When the (0001) surface of 4H-Cu in P63/mmc (18.7 Å film) is calculated with MS2 (remark: doubtful: it includes the strain energy of another functional's geometry), the surface energy is 1.68 J/m². As measured, Cu (Fm-3m) has a mean surface energy of 1.6 J/m² (solid just below melting point, approximate).
When BaO₆SrZr₂ in #225 is calculated with RPBE (remark: doubtful: it includes the strain energy of another functional's geometry), the formation energy is -3.07 eV per atom.
When a sheet of PtSSe₃Sn in #6 (1-layer slab) is calculated with HSE06@PBE (remark: doubtful), the ionization potential is 5.85 eV.
When Ag₂AuLi in #69 is calculated with LDA, the lattice constant a is 5.535 Å, the lattice constant b is 5.540 Å, the lattice constant c is 8.033 Å, the density is 11.32 g/cm³, the mean distance to the nearest neighbour is 2.767 Å and the mean distance from Ag to its 12 nearest neighbours is 2.793 Å.
We ran HSE06 on a Pb_Ga center in a sheet of GaSe (+2% in-plane biaxial strain, 1 in 18 substituted) and found that its ionization potential is 4.74 eV.
We ran r2SCAN on the (1 0 0) surface plane of Ca₂Cl₂CuO₂ in #139 (5.7 Å slab) (remark: doubtful: it includes the strain energy of another functional's geometry) and found that its surface energy is 0.99 J/m².
We ran RPBE on the (112̄0) surface plane of CoRh in #187 (8.0 Å slab) and found that its net magnetic moment is 1.37 μB per atom.
When the (1 1 0) surface plane of InN₂Y in #123 (7.2 Å slab) is calculated with LDA (remark: doubtful), the density of states within about 0.2 eV of the Fermi level is 0.087 states/eV per atom.
When a Br_Se center (site 2 of 4) in Cd₃Hg₃S₂Se₄ in #156 (1 of 12 replaced) is calculated with r2SCAN, the lattice constant a is 4.320 Å, the mean distance from the doped site to its 4 nearest neighbours is 3.011 Å and the change in volume per atom is 1.553 %.
When a sheet of S₃Se₅Sn₂Zr₂ is calculated with LAK, the ionization potential is 6.41 eV.
When a sheet of Bi₂Se₃Te₃Y₂ in #8 (1-layer slab) is calculated with LDA, the computed smallest direct gap is 1.563 eV.
When the (0 1 0) surface plane of In₃P₂Sb in #44 (12.9 Å slab) is calculated with PBEsol, the surface energy is 0.67 J/m².
We ran PBE on Bi substituting for Co in PtCoO2 in R-3m (1 in 7) and found that its lattice constant a is 2.939 Å, its lattice constant c is 18.13 Å, its mean distance from the doped site to its 6 nearest neighbours is 2.242 Å and its change in volume per atom is 7.440 %.
When the (1 1 0) surface plane of Ga₂NiPt in #123 (4.2 Å slab) is calculated with PBE, the work function is 4.85 eV.
We ran PBEsol on the (112̄0) surface plane of C₂InV in #160 (5.1 Å slab) and found that its computed band gap is 0.00 eV.
We ran PBEsol on the (0 0 1) surface plane of fcc Co (15.6 Å slab) and found that its net magnetic moment is 1.64 μB per atom.
We ran PBEsol on the (112̄0) surface plane of Ga₃In₂Sb₅ in #160 (4.4 Å slab) and found that its electron affinity is 3.85 eV.
When the (101̄0) surface plane of Al₃Cu₂ in #164 (14.4 Å slab) is calculated with PBEsol (remark: doubtful: it includes the strain energy of another functional's geometry), the surface energy is 1.62 J/m².
We ran PBE+D3(BJ) on the (1 0 1) surface plane of CuO in #131 (5.0 Å slab) (remark: doubtful: it includes the strain energy of another functional's geometry) and found that its surface energy is 0.84 J/m².
When Mg4Si3GeN8 in P1 is calculated with mBJ, the hole mass (harmonic mean over directions) is 1.868 m_e.
We ran PBE on a N_B center in B₂C₄Li in #65 (1 of 8 replaced) and found that its density of states within about 0.4 eV of the Fermi level is 0.102 states/eV per atom.
When Al₉Ga₂InN₁₂ in #157 is calculated with PET-MAD-S 1.6 (machine-learned potential), the formation energy is -1.33 eV per atom.
We ran PBE+SOC on GeSi₃Sn₂ in #156 and found that its computed band gap is 0.00 eV.
When Ga₃InSe₄ in #8 is calculated with LDA, the mean electron effective mass is 0.09 electron masses.